Calculated properties

According to r2SCAN, Sc3Na5O6F2 (#166) has a computed band gap E_g of 4.70 eV. According to r2SCAN, Al7CuTh4 (#42) has a total magnetic moment per atom of 0.00 μ_B/atom. According to r2SCAN, Zn3WN4 (Pmn21) has a formation energy of -0.42 eV atom⁻¹. According to r2SCAN+rVV10, MnClF (#59) has a site magnetic moment (max.) of 4.14 Bohr magnetons, a saturation magnetization of 0.00 T and an energy advantage of parallel spin alignment over the best alternative arrangement of -35.2 meV per magnetic atom. According to PBE, NbN on 1.4 nm HfO2 and 0.8 nm SiO2, cap plane with 1 Al, oxygen plane with 3 N, contact plane with 1 Re and 3 W, second plane with 4 C has a work of separation (WoS) of 6.93 J/m^2. At the r2SCAN level, NaPTeO5 (#2) shows a total magnetic moment per atom of 0.00 μ_B/atom. At the PBE-D3(BJ) level, SiO2 zeolite TON at 313 K and 5.5 bar shows an energy with respect to the quartz polymorph of 7.45 kJ/mol per T. According to r2SCAN, Al2AcLaO6 (#225) has a computed min. direct gap of 4.32 eV. According to PBE, the (100) surface of ReOs (Pmma) has a surface energy γ of 2.86 J/m^2. According to r2SCAN, Y4Ba3O9 (#146) has a formation energy of -3.47 eV atom⁻¹. At the r2SCAN level, Ta2PbO6 (#15) shows a volumetric mass density of 9.32 g/cm3, an energy relative to the most stable decomposition products of 7 meV/atom and a cohesion energy of 6.74 eV atom⁻¹. According to r2SCAN, PtRhSb (#62) has a volume of 17.1 Å3/atom. In the lab, CuSbS2 (Pnma) shows a smallest direct gap of 1.6 eV (300 K, optical absorption). At the PBE level, chalcostibite CuSbS2 (Pnma) shows a computed min. direct gap of 0.83 eV. Experiment gives Ni5Sb2 (C2) a formation enthalpy of -152 kJ/mol, or -0.225 eV/atom. According to r2SCAN, Ni5Sb2 (C2/m) has a formation energy of -0.12 eV atom⁻¹. At the band alignment in G0W0 (on r2SCAN's bands) level, a (110)-oriented TaAg3Se4 surface (#215) shows a quasiparticle ionisation energy (IE) from G_0W_0 of 5.66 eV and an electron affinity χ of the lowest-energy surface from G_0W_0 of 3.05 eV. At the r2SCAN level, CuMgSi (#129) shows a total magnetic moment per atom of 0.00 μ_B/atom. At the diode avalanche simulation with ionisation coefficients from HSE06-matched PBE bands and PBE phonons level, a 0.7-micron Al3InP4 layer with 3E16/cm³ doping shows an electrical breakdown voltage of 47.4 V. According to RPBE, a (111)-oriented Au2PdLu surface (#123) (remark: relaxed again to a volume 9% larger than its try's) has a RPBE adsorption energy of C of 4.23 eV, an E_ads of CH3 (RPBE) of 1.10 eV and a DFT-RPBE adsorption energy of atomic carbon minus that of CH3 of 3.12 eV. At the VASP (PBEsol with hybrid band edges) level, a crystal of silicon grown at 800 °C with gallium impurities at a density of 10^20 cm⁻³ shows a log10 of the hole concentration in cm⁻³ of 20.00, a log10(compensating charge concentration [cm^-3]) of 17.06 and a μ − μ_sat of 0.345 eV. In the lab, AgInS2 (I-42d) shows a density of 5 g/cm³ (chalcopyrite, X-ray). At the r2SCAN level, chalcopyrite AgInS2 (I-42d) shows a volumetric mass density of 4.84 g/cm3, an energy relative to the most stable decomposition products of -31 meV/atom and a cohesion energy of 3.37 eV atom⁻¹. According to r2SCAN+rVV10, PtSe (#166) has a volume of 19.6 Å3/atom. According to r2SCAN+rVV10, ScSrSb (#129) has a total magnetic moment per atom of 0.58 μ_B/atom. At the VASP (mBJ) level, a 1 µm AlGa3As2P2 film with a doping density of 1 × 10^15 cm^-3 shows an electrical breakdown voltage of 51.5 V, an ionization threshold energy for electrons of 3.23 eV, a v_drift of electrons at breakdown of 0.559 10⁷ cm/s and a field at which the hole impact ionization coefficient reaches 10⁴ cm⁻¹ of 0.532 MV/cm. At the r2SCAN+rVV10 level, InLu3Se6 (#43) shows a total magnetic moment per atom of 0.00 μ_B/atom. At the r2SCAN level, Cu2GdSi2 (#139) shows a formation energy of -0.61 eV atom⁻¹. At the r2SCAN level, RhThP (#194) shows a volume of 19.7 Å3/atom. According to HSE06, Rb2TiI6 (Fm-3m) has a computed band gap E_g of 1.71 eV. According to HSE06, SrNa2O2 (#164) has a computed band gap E_g of 4.27 eV. At the PBEsol level, Bi2NiEr2 (#160) shows a volume of 24.8 Å3/atom. At the r2SCAN+rVV10 level, La2C2Cl (C2/m) shows a formation energy of -1.13 eV atom⁻¹. At the PBE level, CaPb3 (Pm-3m) shows a volumetric mass density of 8.99 g/cm3, an energy relative to the most stable decomposition products of -64 meV/atom, a cohesion energy of 3.02 eV atom⁻¹ and a density of states at the Fermi level of 0.30 per eV per atom. At the PBE surface energies in the Wulff construction level, RuAl (B2) at Al richness 0.95 shows a percentage of {100} facets of 90.5 %.